Computed values

With r2SCAN, we obtain for In3AlP3As [Cm] (+1.2% biaxial strain in the (010) plane) a calculated band gap of 1.19 eV.
With HSE06, we obtain for CsRbF4 [Cmmm] a calculated band gap of 0.00 eV.